rev-vdW-DF2 gives hcp aluminium in P6$_{3}$/mmc a density of states within about 0.2 eV of the Fermi level of 0.429 states/eV per atom and a mean Fermi velocity of 14.82 10⁵ m/s.

DFT (r2SCAN) gives tetragonal vanadyl molybdate in I4mm a density of states within about 0.2 eV of the Fermi level of 0.292 states/eV per atom.

DFT-PBEsol predicts that tetragonal ordered Nb$_{0.5}$Ta$_{0.5}$O$_{2}$ in I$\bar{4}$m2 has a density of states within about 0.2 eV of the Fermi level of 0.254 states/eV per atom.

AM05 predicts that rhombohedral ordered NiGe$_{0.25}$Si$_{0.75}$ in R3 (-2% equibiaxial strain in (0001)) has a density of states within about 0.2 eV of the Fermi level of 0.401 states/eV per atom.

DFT-PBEsol gives AlB2-type NbB2 in P6/mmm (+2% uniaxial strain along [0001]) a density of states within about 0.2 eV of the Fermi level of 0.350 states/eV per atom, a mean Fermi velocity of 8.204 10⁵ m/s, an energy relative to the unstrained cell of 4.195 meV/atom and a uniaxial stress, positive in tension of 7.175 GPa.

DFT-PBEsol predicts that monoclinic CrW$_{2}$Ta$_{2}$Ti in C2/m has a density of states within about 0.2 eV of the Fermi level of 0.444 states/eV per atom, a shear modulus (Hill average) of 98.16 GPa and a Young's modulus (Hill average) of 259.0 GPa.

revTPSS gives hexagonal copper(II) sulphide in P6$_{3}$mc a density of states within about 0.2 eV of the Fermi level of 0.803 states/eV per atom.

DFT-PBEsol predicts that tetragonal NiCoRuSi$_{6}$ in I4mm has a density of states within about 0.2 eV of the Fermi level of 0.347 states/eV per atom.

DFT (LDA) predicts that 2H-metallic silver has a density of states within about 0.2 eV of the Fermi level of 0.283 states/eV per atom and a mean Fermi velocity of 13.04 10⁵ m/s.

DFT-PBEsol predicts that cubic Pd$_{2}$LiSb in Fm$\bar{3}$m has a density of states within about 0.2 eV of the Fermi level of 0.402 states/eV per atom and a mean Fermi velocity of 8.067 10⁵ m/s.

DFT-PBEsol predicts that trigonal BiCuAg$_{2}$ in P3m1 (2.5 GPa) (remark: doubtful: the k-mesh, or the interpolation on it, may be too coarse) has a density of states within about 0.2 eV of the Fermi level of 0.335 states/eV per atom and a mean Fermi velocity of 8.979 10⁵ m/s.

DFT (LDA) gives tetragonal Al$_{2}$RhCo in P4/mmm (with the lattice vectors of RuRhAl$_{2}$) a density of states within about 0.2 eV of the Fermi level of 0.401 states/eV per atom, a mean Fermi velocity of 3.607 10⁵ m/s and a largest spin moment on one atom of 0.000 μB.